MgHfBi [No. 129] was studied in PET-OMat-S (machine-learned potential), where its atomic volume equals 24.5 Å^3/atom. Ta8Cd2C4AsP [No. 44] was studied in PBEsol (remark: doubtful: it relaxed to a cell whose proportions differ from the given one's by over 8%), where its atomic volume equals 14.5 Å^3/atom.